First-principles data

Within PBE0, C₂H₅F₆N₂Sb [P2₁/c] is found to have a computed min. direct gap of 7.706 eV.
SbCl₅ [P2₁/c] (under an applied pressure of 3 GPa) was studied in rVV10, where its orientationally averaged effective hole mass (harmonic average) equals 2.333 mₑ.